First-principles data

r²SCAN predicts that Zr6FeZn2 [P-62m, hexagonal] (remark: metallic, and in good metals electrons carry most of the heat) has a bulk over shear modulus of 2.86, a longitudinal sound speed of 4.57 km/s, a transverse sound speed of 2.23 km/s, a mean sound speed of 2.50 km/s, a Debye temperature of 276 K and a minimum lattice thermal conductivity of 0.69 W/(m K). r²SCAN gives BaPt2Ga [Pmmn, orthorhombic] (remark: metallic, and in good metals electrons carry most of the heat) a bulk over shear modulus of 2.86, a longitudinal sound speed of 3.09 km/s, a transverse sound speed of 1.51 km/s, a mean sound speed of 1.70 km/s, a Debye temperature of 176 K and a minimum lattice thermal conductivity of 0.41 W/(m K).